Calculated properties

compound  symmetry  case  functional  lowest zone-centre optic mode frequency (negative when imaginary) [1/cm]  average high-frequency dielectric constant  orientationally averaged refractive index in the long-wavelength limit
CdZn3SeTe3  R3m  at 2 GPa  r²SCAN+D3(BJ)  27.92  7.433  2.726